Calculated properties

Formula, System, Theory, Remark, Result
amorphous Al2O3 with 7.2 OH per nm², "reaction O-H* + Ru(tmm)(CO)3 → O-Ru(CO)3(tmm·H)* (Ru(tmm)(CO)3 = tricarbonyl(trimethylenemethane)ruthenium) at a full inhibitor layer of aniline (bound by aniline + OH* → C6H6N* + H2O; 4.5 per nm²), 1.11 nm² cell, gas at 10 Pa", transition-state theory on HSE06-D3(BJ)//r2SCAN+rVV10, "not checked against measurements; from a constrained structure, not a true saddle; one patch of a glass that a learned potential made; the final products' energy is unknown; the slab has a lower form; with estimated vibrations", "log10 of the site-normalised net rate (s⁻¹) at 150 °C, parallel reactions not considered -99.6; log10 of the site-normalised net rate (s⁻¹) at 250 °C, parallel reactions not considered -80.9; log10 of the site-normalised net rate (s⁻¹) at 350 °C, parallel reactions not considered -68.2"
amorphous TiO2 with 4.1 OH per 100 Å² of surface, "reaction Ru(tmm)(CO)3 → Ru(tmm)(CO)2* + CO (Ru(tmm)(CO)3 = tricarbonyl(trimethylenemethane)ruthenium) at a full inhibitor layer of pyridine (bound by pyridine + H* → C5H6N*; 1.4 per nm²), 1.46 nm² supercell, gas pressure 10 Pa", transition-state theory on HSE06-D3(BJ)//r2SCAN+rVV10, not checked against measurements; an unconfirmed saddle; one patch of a glass that a learned potential made; the reference layer relaxed to a lower form; the separated products may be too high; with estimated vibrations, "log10 of the site-normalised net rate (s⁻¹) at 150 °C, parallel reactions not considered -12.5; log10 of the site-normalised net rate (s⁻¹) at 250 °C, parallel reactions not considered -10.3; log10 of the site-normalised net rate (s⁻¹) at 350 °C, parallel reactions not considered -8.7"
amorphous HfO2 with 6.7 OH per 100 Å² of surface, "reaction Hf(MeCp)2Me2 → Hf(MeCp)2Me* + Me* (Hf(MeCp)2Me2 = dimethylbis(methylcyclopentadienyl)hafnium), 1.19 nm² supercell, gas pressure 10 Pa", transition-state theory on rev-vdW-DF2//r2SCAN+rVV10, "this method missed its lab check on sticking probabilities; a lower path may exist; crowded by its periodic images; one patch of a glass that a learned potential made; other bonds change too; the product can fall back, so it assumes a further step that takes 1 s; with estimated vibrations", "log10 of the site-normalised net rate (s⁻¹) at 150 °C, parallel reactions not considered -7.9; log10 of the site-normalised net rate (s⁻¹) at 250 °C, parallel reactions not considered -8.8; log10 of the site-normalised net rate (s⁻¹) at 350 °C, parallel reactions not considered -9.9; log10 of the site-normalised net rate (s⁻¹) at 450 °C, parallel reactions not considered -10.7"
clean Ru(0001), "reaction [C5H6O2]H* + Hf(MeCp)2Me(OMe) → [C5H6O2]Hf(MeCp)2(OMe)* + CH4 (Hf(MeCp)2Me(OMe) = methoxo(methyl)bis(methylcyclopentadienyl)hafnium) at a full inhibitor layer of acetylacetone (enol) (bound by Hacac → C5H7O2* + ½ H2; 2.5 per nm²), less one molecule per cell,, 1.57 nm² supercell, gas pressure 10 Pa", transition-state theory on r2SCAN+rVV10, not checked against measurements; with estimated vibrations, "log10 of the site-normalised net rate (s⁻¹) at 150 °C, parallel reactions not considered -6.3; log10 of the site-normalised net rate (s⁻¹) at 250 °C, parallel reactions not considered -5.9; log10 of the site-normalised net rate (s⁻¹) at 350 °C, parallel reactions not considered -5.7"
"amorphous Si3N4 film surface with NH2 and NH site densities of 4.3 and 4.3 nm⁻², respectively", "reaction [C2HN3]H* + RuO4 → [C2HN3]ORuO2(OH)* at a full inhibitor layer of 1,2,4-triazole (bound by triazole + NH2* → C2H2N3* + NH3; 3.4 per nm²), less one molecule per cell,, 1.16 nm² supercell, gas pressure 10 Pa", transition-state theory on HSE06-D3(BJ)//r2SCAN+rVV10, not checked against measurements; its edge-sharing tetrahedra may be unusually reactive; one patch of a glass that a learned potential made; the slab has a lower form; with estimated vibrations, "log10 of the site-normalised net rate (s⁻¹) at 150 °C, parallel reactions not considered -5.1; log10 of the site-normalised net rate (s⁻¹) at 250 °C, parallel reactions not considered -4.0; log10 of the site-normalised net rate (s⁻¹) at 350 °C, parallel reactions not considered -3.3"
amorphous SiO2 with 4.1 OH per nm², "reaction Si(nBu)(OH)3 → C4H11O3Si* + H* (by O-H scission, opening one of the surface's Si-O bonds; Si(nBu)(OH)3 = butyltrihydroxysilane), 1.45 nm² cell, gas at 10 Pa", transition-state theory on rev-vdW-DF2//r2SCAN+rVV10, "this method missed its lab check on sticking probabilities; one patch of a glass that a learned potential made; the product can fall back, so it assumes a further step that takes 1 s; the slab has a lower form", "log10 of the site-normalised net rate (s⁻¹) at 150 °C, parallel reactions not considered 0.4; log10 of the site-normalised net rate (s⁻¹) at 250 °C, parallel reactions not considered -2.5; log10 of the site-normalised net rate (s⁻¹) at 350 °C, parallel reactions not considered -4.6; log10 of the site-normalised net rate (s⁻¹) at 450 °C, parallel reactions not considered -6.2"
bare Mo(110), "reaction MoCl5 → MoCl4* + Cl* at a full inhibitor layer of acetone (bound by acetone → C3H5O* + ½ H2; 4.6 per nm²), less one molecule per cell,, 1.54 nm² cell, gas at 10 Pa", transition-state theory on optB88-vdW//r2SCAN+rVV10, "not checked against measurements; from a constrained structure, not a true saddle; other bonds change too; the inhibitors move aside, over an unknown barrier; the product can fall back, so it assumes a further step that takes 1 s; with estimated vibrations", "log10 of the site-normalised net rate (s⁻¹) at 250 °C, parallel reactions not considered -4.9; log10 of the site-normalised net rate (s⁻¹) at 400 °C, parallel reactions not considered -3.8; log10 of the site-normalised net rate (s⁻¹) at 550 °C, parallel reactions not considered -3.1"
clean W(110), "reaction Mo(NtBu)2(NMe2)2 → Mo(NtBu)2(NMe2)* + NMe2* (Mo(NtBu)2(NMe2)2 = bis(tert-butylimido)bis(dimethylamido)molybdenum) at a full inhibitor layer of butanethiol (bound by BuSH → C4H9* + S* + ½ H2; 2.7 per nm²), 1.48 nm² supercell, gas pressure 10 Pa", transition-state theory on optB88-vdW//r2SCAN+rVV10, "not checked against measurements; an unconfirmed saddle; the inhibitors move aside, over an unknown barrier; the product can fall back, so it assumes a further step that takes 1 s; with estimated vibrations", "log10 of the site-normalised net rate (s⁻¹) at 150 °C, parallel reactions not considered -14.9; log10 of the site-normalised net rate (s⁻¹) at 250 °C, parallel reactions not considered -15.9; log10 of the site-normalised net rate (s⁻¹) at 350 °C, parallel reactions not considered -16.4"
native copper oxide modeled as Cu2O(100) with 5.6 bridging OH nm⁻², "reaction HfCl4 → HfCl3* + Cl* at a full inhibitor layer of ethanol (bound by EtOH + OH* → C2H5O* + H2O; 5.6 per nm²), less one molecule per cell,, 1.43 nm² supercell, gas pressure 10 Pa", transition-state theory on HSE06-D3(BJ)//r2SCAN+rVV10, "not checked against measurements; a higher saddle may lie on the way; a product has no bond to the surface, and might desorb; the product can fall back, so it assumes a further step that takes 1 s; with estimated vibrations", "log10 of the site-normalised net rate (s⁻¹) at 150 °C, parallel reactions not considered 4.2; log10 of the site-normalised net rate (s⁻¹) at 250 °C, parallel reactions not considered 3.9; log10 of the site-normalised net rate (s⁻¹) at 350 °C, parallel reactions not considered 1.7"
4H-SiC(0001) slab with every top-layer silicon atom terminated by one hydrogen atom, "reaction Si-H* + MoOCl4 → Si-(MoOCl4·H)*, 0.98 nm² supercell, gas pressure 10 Pa", transition-state theory on r2SCAN+rVV10, "this method missed its lab check on sticking probabilities; an electron probably moves on adsorption; on the hexagonally stacked one of this polytype's two terraces; the product can fall back, so it assumes a further step that takes 1 s", "log10 of the site-normalised net rate (s⁻¹) at 150 °C, parallel reactions not considered -15.9; log10 of the site-normalised net rate (s⁻¹) at 250 °C, parallel reactions not considered -13.1; log10 of the site-normalised net rate (s⁻¹) at 350 °C, parallel reactions not considered -11.3; log10 of the site-normalised net rate (s⁻¹) at 450 °C, parallel reactions not considered -11.2"
bare TiN(100), "reaction HfI4 → HfI3* + I*, 1.16 nm² cell, gas at 10 Pa", transition-state theory on optB88-vdW//r2SCAN+rVV10, "r2SCAN+rVV10 missed its lab check on sticking probabilities; the product can fall back, so it assumes a further step that takes 1 s", "log10 of the site-normalised net rate (s⁻¹) at 150 °C, parallel reactions not considered -11.3; log10 of the site-normalised net rate (s⁻¹) at 250 °C, parallel reactions not considered -9.0; log10 of the site-normalised net rate (s⁻¹) at 350 °C, parallel reactions not considered -7.5; log10 of the site-normalised net rate (s⁻¹) at 450 °C, parallel reactions not considered -6.3"
clean Cu(111), "reaction Mo(MeCp)(CO)2(NO) → Mo(MeCp)(CO)(NO)* + CO* (Mo(MeCp)(CO)2(NO) = dicarbonyl(methylcyclopentadienyl)(nitrosyl)molybdenum), 0.88 nm² supercell, gas pressure 10 Pa", transition-state theory on rev-vdW-DF2//r2SCAN+rVV10, "this method missed its lab check on sticking probabilities; a lower path may exist; the product can fall back, so it assumes a further step that takes 1 s; the saddle may be that of another motion; with estimated vibrations", "log10 of the site-normalised net rate (s⁻¹) at 150 °C, parallel reactions not considered 0.2; log10 of the site-normalised net rate (s⁻¹) at 250 °C, parallel reactions not considered -2.7; log10 of the site-normalised net rate (s⁻¹) at 350 °C, parallel reactions not considered -4.6; log10 of the site-normalised net rate (s⁻¹) at 450 °C, parallel reactions not considered -5.9"
"Si(100)-2×1:H, with a single H on every dimer atom", "reaction Si-H* + Hf(NEtMe)4 → Si-NEtMe* + HfH(NEtMe)3 (Hf(NEtMe)4 = tetrakis(ethylmethylamido)hafnium), 1.18 nm² supercell, gas pressure 10 Pa", transition-state theory on rev-vdW-DF2//r2SCAN+rVV10, "this method missed its lab check on sticking probabilities; a higher saddle may lie on the way; an unconfirmed saddle; crowded by its periodic images; from a constrained structure, not a true saddle; with estimated vibrations", "log10 of the site-normalised net rate (s⁻¹) at 150 °C, parallel reactions not considered -8.5; log10 of the site-normalised net rate (s⁻¹) at 250 °C, parallel reactions not considered -7.8; log10 of the site-normalised net rate (s⁻¹) at 350 °C, parallel reactions not considered -7.3; log10 of the site-normalised net rate (s⁻¹) at 450 °C, parallel reactions not considered -6.9"